Formula	Case	Functional	Remark	Result
cation-codoped polar orthorhombic Hf0.5Zr0.5O2 containing Al (6.25% of cation sites) and W (3.12% of cation sites)	stress-free, one quasi-random Zr15Hf14Al2WO64 cell, single domain, axis 1 the long one and 3 along the polarization as counted from fluorite	r2SCAN meta-GGA	not checked against measurements; uncertain, as one strain is very soft	d33 -3.2 pm/V; d31 -10.8 pm/V; d32 -1.3 pm/V; d15 -10.8 pm/V; d24 9.5 pm/V
wz-GaN with a cation-site In concentration of 33.3%	stress-free, one quasi-random Ga32In16N48 cell, single domain	HSE06 hybrid DFT	the same calculation in r2SCAN+rVV10 missed its lab check	d33 4.0 pm/V; d31 -2.0 pm/V; d15 -4.1 pm/V; piezoelectric strain coefficient d33,f of a laterally clamped film, along c 2.79 pm/V
wz-Al0.75Sc0.25N with a cation-site B concentration of 2.08%	stress-free, one quasi-random Al35Sc12BN48 cell, single domain	DFT-LDA	the same calculation in r2SCAN+rVV10 missed its lab check	d33 19.7 pm/V; d31 -7.2 pm/V; d15 -2.6 pm/V; piezoelectric strain coefficient d33,f of a laterally clamped film, along c 11.02 pm/V
wurtzite AlN with Hf on 18.8% of the cation sites and compensating vacancies on 6.25% of the cation sites	stress-free, one quasi-random Al36Hf9N48 cell, single domain	DFT-LDA	the same calculation in r2SCAN+rVV10 missed its lab check	d33 21.3 pm/V; d31 -6.8 pm/V; d15 -3.6 pm/V; piezoelectric strain coefficient d33,f of a laterally clamped film, along c 13.94 pm/V
polar orthorhombic (space group No. 29) ZrO2 with Ca on 3.12% of cation sites, compensating V_O on 1.56% and uncompensated V_O on 3.12% of O sites	stress-free, one quasi-random Zr31CaO61 cell, single domain, axis 1 the long one and 3 along the polarization as counted from fluorite	DFT-LDA	not checked against measurements	d33 -6.0 pm/V; d31 2.4 pm/V; d32 -3.3 pm/V; d15 -0.2 pm/V; d24 10.0 pm/V; piezoelectric strain coefficient d33,f of a laterally clamped film, along c -6.24 pm/V
Mg and Hf co-doped wurtzite GaN (25% and 25% of cation sites, respectively)	stress-free, one quasi-random Ga24Mg12Hf12N48 cell, single domain	HSE06 hybrid DFT	the same calculation in r2SCAN+rVV10 missed its lab check	d33 25.8 pm/V; d31 -8.7 pm/V; d15 -2.9 pm/V; piezoelectric strain coefficient d33,f of a laterally clamped film, along c 14.48 pm/V
wz-Ga0.75Sc0.25N with a cation-site In concentration of 12.5%	stress-free, one quasi-random Ga30Sc12In6N48 cell, single domain	DFT (PBEsol)	the same calculation in r2SCAN+rVV10 missed its lab check	d33 10.0 pm/V; d31 -4.1 pm/V; d15 -4.0 pm/V; piezoelectric strain coefficient d33,f of a laterally clamped film, along c 6.11 pm/V
cation-codoped polar orthorhombic HfO2 containing In (3.12% of cation sites) and Nb (3.12% of cation sites)	stress-free, one quasi-random Hf30InNbO64 cell, single domain, axis 1 the long one and 3 along the polarization as counted from fluorite	DFT-LDA	not checked against measurements	d33 -2.5 pm/V; d31 -1.8 pm/V; d32 -1.7 pm/V; d15 -1.7 pm/V; d24 7.5 pm/V; piezoelectric strain coefficient d33,f of a laterally clamped film, along c -3.69 pm/V
Ca and Zr co-doped wurtzite GaN (25% and 25% of cation sites, respectively)	stress-free, one quasi-random Ga24Ca12Zr12N48 cell, single domain	HSE06 hybrid DFT	the same calculation in r2SCAN+rVV10 missed its lab check	d33 26.7 pm/V; d31 -9.9 pm/V; d15 -3.6 pm/V; piezoelectric strain coefficient d33,f of a laterally clamped film, along c 13.08 pm/V
polar Pca2₁ HfO2 containing Dy on 6.25% of cation sites together with compensating O-site vacancies on 1.56% of O sites	stress-free, one quasi-random Hf30Dy2O63 cell, single domain, axis 1 the long one and 3 along the polarization as counted from fluorite	r2SCAN meta-GGA	not checked against measurements	d33 -1.6 pm/V; d31 -3.2 pm/V; d32 -1.9 pm/V; d15 -3.2 pm/V; d24 6.6 pm/V; piezoelectric strain coefficient d33,f of a laterally clamped film, along c -3.17 pm/V
Pca2₁ HfO2 with Ce on 12.5% of cation sites, the dopants filling neighbouring cation planes one after another along b	stress-free, Hf28Ce4O64 cell, single domain, axis 1 the long one and 3 along the polarization as counted from fluorite	DFT-LDA	not checked against measurements	d33 -4.1 pm/V; d31 -0.5 pm/V; d32 -1.1 pm/V; d15 -0.8 pm/V; d24 8.7 pm/V; piezoelectric strain coefficient d33,f of a laterally clamped film, along c -4.66 pm/V
polar orthorhombic (Pca21) HfO2 with Nd on 6.25% of the cation sites and compensating vacancies on 1.56% of the O sites	stress-free, one quasi-random Hf30Nd2O63 cell, single domain, axis 1 the long one and 3 along the polarization as counted from fluorite	DFT (PBEsol)	not checked against measurements	d33 -2.5 pm/V; d31 -2.5 pm/V; d32 -2.2 pm/V; d15 -3.1 pm/V; d24 7.5 pm/V; piezoelectric strain coefficient d33,f of a laterally clamped film, along c -3.96 pm/V
wurtzite AlN with Li on 12.5% of the cation sites and Si on 25% of the cation sites	stress-free, one quasi-random Al30Si12Li6N48 cell, single domain	DFT (PBEsol)	the same calculation in r2SCAN+rVV10 missed its lab check	d33 7.0 pm/V; d31 -2.8 pm/V; d15 -2.8 pm/V; piezoelectric strain coefficient d33,f of a laterally clamped film, along c 5.27 pm/V
polar Pca2₁ ZrO2 containing Pb on 9.38% of cation sites together with compensating O-site vacancies on 4.69% of O sites	stress-free, one quasi-random Zr29Pb3O61 cell, single domain, axis 1 the long one and 3 along the polarization as counted from fluorite	r2SCAN meta-GGA	not checked against measurements	d33 -2.0 pm/V; d31 -3.7 pm/V; d32 -7.6 pm/V; d15 -6.4 pm/V; d24 8.6 pm/V; piezoelectric strain coefficient d33,f of a laterally clamped film, along c -5.22 pm/V
polar orthorhombic (Pca21) HfO2 with Zr on 25% of the cation sites, with the dopants filling adjacent cation planes in turn, normal to the polar phase's c axis	stress-free, Hf24Zr8O64 cell, single domain, axis 1 the long one and 3 along the polarization as counted from fluorite	DFT-LDA	not checked against measurements	d33 -2.7 pm/V; d31 -1.2 pm/V; d32 -2.0 pm/V; d15 -1.7 pm/V; d24 7.8 pm/V; piezoelectric strain coefficient d33,f of a laterally clamped film, along c -3.87 pm/V
polar orthorhombic (Pca21) Hf0.5Zr0.5O2 with Lu on 12.5% of the cation sites and Nb on 12.5% of the cation sites	stress-free, one quasi-random Hf12Zr12Lu4Nb4O64 cell, single domain, axis 1 the long one and 3 along the polarization as counted from fluorite	DFT (PBEsol)	not checked against measurements	d33 -2.2 pm/V; d31 -4.0 pm/V; d32 -2.4 pm/V; d15 -3.7 pm/V; d24 9.7 pm/V; piezoelectric strain coefficient d33,f of a laterally clamped film, along c -4.22 pm/V
ZrO2:(Al,F) in the polar Pca2₁ phase, 12.5% cation-site Al and 6.25% anion-site F	stress-free, one quasi-random Zr28Al4O60F4 cell, single domain, axis 1 the long one and 3 along the polarization as counted from fluorite	r2SCAN+rVV10	not checked against measurements; the polar phase is strongly distorted; a more distorted form of the stress-free polar phase is lower; uncertain, as one strain is very soft	d33 -5.3 pm/V; d31 -5.7 pm/V; d32 -1.0 pm/V; d15 -12.7 pm/V; d24 11.5 pm/V
Sr and Ti co-doped wurtzite AlN (4.17% and 4.17% of cation sites, respectively)	stress-free, one quasi-random Al44Sr2Ti2N48 cell, single domain	r2SCAN meta-GGA	the same calculation in r2SCAN+rVV10 missed its lab check	d33 6.3 pm/V; d31 -2.4 pm/V; d15 -3.0 pm/V; piezoelectric strain coefficient d33,f of a laterally clamped film, along c 4.75 pm/V
Ge-doped polar orthorhombic (Pca2_1) Hf0.5Zr0.5O2 with Ge on 3.12% of the cation sites and uncompensated vacancies on 1.56% of the O sites	stress-free, one quasi-random Zr16Hf15GeO63 cell, single domain, axis 1 the long one and 3 along the polarization as counted from fluorite	r2SCAN meta-GGA	not checked against measurements	d33 -2.2 pm/V; d31 -3.7 pm/V; d32 -2.6 pm/V; d15 -5.1 pm/V; d24 7.6 pm/V; piezoelectric strain coefficient d33,f of a laterally clamped film, along c -3.96 pm/V
polar orthorhombic (Pca21) HfO2 with N on 6.25% of the anion sites and compensating vacancies on 3.12% of the O sites	stress-free, Hf32O58N4 cell, single domain, axis 1 the long one and 3 along the polarization as counted from fluorite	r2SCAN meta-GGA	not checked against measurements	d33 0.1 pm/V; d31 -1.5 pm/V; d32 -1.7 pm/V; d15 -1.4 pm/V; d24 11.1 pm/V; piezoelectric strain coefficient d33,f of a laterally clamped film, along c -0.85 pm/V
wurtzite Al0.67Sc0.33N co-doped with Zn on 8.33% of cation sites and O on 8.33% of anion sites	stress-free, one quasi-random Al28Sc16Zn4N44O4 cell, single domain	HSE06 hybrid DFT	the same calculation in r2SCAN+rVV10 missed its lab check	d33 31.2 pm/V; d31 -10.4 pm/V; d15 -2.0 pm/V; piezoelectric strain coefficient d33,f of a laterally clamped film, along c 16.49 pm/V
wurtzite ZnO with Mg on 4.17% of the cation sites	stress-free, one quasi-random Zn46Mg2O48 cell, single domain	r2SCAN meta-GGA	the same calculation in r2SCAN+rVV10 missed its lab check	d33 11.8 pm/V; d31 -5.8 pm/V; d15 -12.8 pm/V; piezoelectric strain coefficient d33,f of a laterally clamped film, along c 5.83 pm/V
HfO2:(Gd,F) in the polar Pca2₁ phase, 6.25% cation-site Gd and 3.12% anion-site F	stress-free, one quasi-random Hf30Gd2O62F2 cell, single domain, axis 1 the long one and 3 along the polarization as counted from fluorite	DFT (PBEsol)	not checked against measurements	d33 -2.0 pm/V; d31 -2.8 pm/V; d32 -1.7 pm/V; d15 -2.6 pm/V; d24 8.1 pm/V; piezoelectric strain coefficient d33,f of a laterally clamped film, along c -3.41 pm/V
wurtzite GaN with Be on 4.17% of the cation sites and Ti on 4.17% of the cation sites	stress-free, one quasi-random Ga44Be2Ti2N48 cell, single domain	r2SCAN meta-GGA	the same calculation in r2SCAN+rVV10 missed its lab check	d33 2.5 pm/V; d31 -1.2 pm/V; d15 -2.5 pm/V; piezoelectric strain coefficient d33,f of a laterally clamped film, along c 1.83 pm/V